With rev-vdW-DF2, we obtain for AlH3(N(CH3)3) adsorbed on Al/Ni-terminated NiAl(110) precovered with 6.4 Cl per nm² (surface cell area 0.94 nm²) (remark: the layer rearranges into a higher form than its reference, and a lower one may exist; the search may have missed a lower arrangement of the layer) a maximum Al-H bond length within the adsorbate of 1.81 angstrom.
Calculations on AlH2(acac) adsorbed on Al/Co-terminated CoAl(110) (acac: acetylacetonate) with rev-vdW-DF2 (remark: some starts fell apart, so it may be short-lived) yield a maximum Al-H bond length within the adsorbate of 1.99 angstrom.
With rev-vdW-DF2, we obtain for AlH2(N(CH3)2) adsorbed on Al-terminated RuAl(100) a maximum Al-H bond length within the adsorbate of 1.75 angstrom.